Computed values

| Crystal | Symmetry | Case | Theory | Remark | Result | experimental value |
|---|---|---|---|---|---|---|
| Tl2SrO2 | R-3m, rhombohedral | - | HSE06 hybrid DFT | - | volume 21.7 Å^3/atom | - |
| PtAg2 | P63/mmc, hexagonal | face: (0 0 1) | r2SCAN meta-GGA | - | mean surface energy of the equilibrium morphology 1.18 J/m²; largest {hkl} Wulff area fraction 24 %; flatness of the crystal's equilibrium form 1; elongation of the Wulff shape 1.01; sphericity Ψ of the equilibrium particle shape 0.93; 5 nm particle formation energy 0.103 eV per atom | - |
| Ba3SiO5 | I4/mcm | - | HSE06 hybrid DFT | - | net spin moment 0.00 μB per atom | - |
| CrCo7As24 | R-3 | - | r2SCAN meta-GGA | - | formation energy from the elements -0.26 eV per atom | - |
| Ba7Sr16MgFe16N32 | P1, triclinic | - | r2SCAN meta-GGA | - | net spin moment 0.00 μB per atom | - |
| Ba2CdO3 | Pnma, orthorhombic | - | r2SCAN+rVV10 | - | calculated density 6.30 g/cm3; E_hull (compound itself excluded from the hull) 83 meV/atom; atomisation energy per atom 4.64 eV per atom | - |
| CsTh2Te3 | P4/mmm, tetragonal | - | r2SCAN meta-GGA | the magnetic order is undecided | net spin moment 0.11 μB per atom | - |
| TiMn2Co4Sb3 | I-4m2, tetragonal | - | r2SCAN meta-GGA | - | calculated density 8.24 g/cm3; E_hull (compound itself excluded from the hull) 41 meV/atom; atomisation energy per atom 4.05 eV per atom; density of states at the Fermi level 0.30 per eV per atom | - |
| InP | Pa-3, cubic | - | DFT (PBEsol) | - | bulk modulus B 65 GPa | InP (zincblende, F-43m): bulk modulus = 71.1 GPa (single crystal, 300 K, from measured elastic constants, ultrasonic wave velocities) |
| Ag2S(010) surface | Cmcm, orthorhombic | - | r2SCAN meta-GGA | on (010), next to Ag and S | r2SCAN activation energy for H2 dissociation from the gas phase 1.36 eV; r2SCAN dissociative adsorption energy of H2 (adjacent fragments) 1.13 eV | - |
| Cu5AuGa2Al4O12 | P2/m, monoclinic | - | r2SCAN meta-GGA | - | formation energy from the elements -1.99 eV per atom | - |
| Be3TaN3(10-10) surface | P63/mmc, hexagonal | - | r2SCAN meta-GGA | - | γ_surf 1.50 J/m² | - |
| YZrPd2 | Amm2, orthorhombic | - | r2SCAN meta-GGA | - | net spin moment 0.00 μB per atom | - |
| rhombohedral NdAlO3 | - | - | r2SCAN+U | 4f levels left out | calculated smallest direct band-gap energy E_g,dir 4.79 eV | - |
| LuHf2Pt3SnGeBi | C2221, orthorhombic | - | r2SCAN meta-GGA | - | volume 21.5 Å^3/atom | - |
| Sc3SbS6 | R-3, rhombohedral | - | r2SCAN+rVV10 | - | volume 22.1 Å^3/atom | - |
| CuBe | Pm-3m | - | r2SCAN meta-GGA | - | calculated density 6.31 g/cm3; atomisation energy per atom 3.96 eV per atom; density of states at the Fermi level 0.232 per eV per atom | - |
| Na3NbSe4(101) surface | P-421c, tetragonal | against: InP | HSE06, as a correction to r2SCAN+rVV10 | about 1.5 eV more on a face of like energy | IP (HSE06) 4.81 eV; depth of the HSE06 conduction band minimum below the vacuum level 2.78 eV | - |
| Fe2Ni7 | P-31m, trigonal | - | r2SCAN meta-GGA | - | calculated bandgap energy 0.00 eV | - |
| TlGd4Al3Ta2O16 | Cc, monoclinic | - | r2SCAN+rVV10 | the magnetic order is undecided | net spin moment 0.00 μB per atom | - |
| CsTiTaO5 | Pnma | - | r2SCAN meta-GGA | - | net spin moment 0.00 μB per atom | - |
| Ir5Pd2(0001) surface | R-3m, rhombohedral | - | r2SCAN meta-GGA | - | γ_surf 1.54 J/m² | - |
| Zn2InGaAl2Sn2N8 | Pc, monoclinic | N vacancy | the study of a defect in DD-RSH-CAM (with r2SCAN+rVV10's lattice and size correction) | - | depth of the deepest anion vacancy level from the nearest band edge (DD-RSH-CAM) 0.47 eV | - |
| TlAcTe2 | R-3m | - | r2SCAN+rVV10 | - | mean surface energy of the equilibrium morphology 0.39 J/m²; flatness of the crystal's equilibrium form 1.61; elongation of the Wulff shape 1; sphericity Ψ of the equilibrium particle shape 0.85; 5 nm particle formation energy -1.193 eV per atom | - |
| Ca2GaSi3(010) surface | Imm2, orthorhombic | - | r2SCAN meta-GGA | - | vacuum work function 3.31 eV | - |
| Ca4Ni3Sc(P2O7)4 | P1 | - | r2SCAN+U | - | calculated density 3.55 g/cm3; E_hull (compound itself excluded from the hull) 43 meV/atom | - |
| RuPtGa2 | Fm-3m, cubic | - | r2SCAN meta-GGA | - | net spin moment 0.00 μB per atom | - |
| Pd6Pb2B(111) surface | Fm-3m, cubic | slab: large | the study of adsorption in BEEF-vdW (on RPBE's structures) | - | standard deviation of the hydrogen adsorption energy over the BEEF-vdW ensemble 0.12 eV; standard deviation of the sulfur adsorption energy over the BEEF-vdW ensemble 0.14 eV; BEEF-vdW ensemble standard deviation of E_ads(H) − E_ads(S) 0.10 eV | - |
| Hf8N(10-2) surface | P2/m, monoclinic | - | r2SCAN meta-GGA | - | vacuum work function 3.88 eV | - |
| LiSrAs | P-6m2 | - | r2SCAN meta-GGA | - | formation energy from the elements -1.12 eV per atom | - |
| NiIr | I41/amd, tetragonal | - | r2SCAN meta-GGA | - | volume 12.4 Å^3/atom | - |
| CuNb4S8 | F-43m | - | DFT (PBEsol) | - | net spin moment 0.00 μB per atom | - |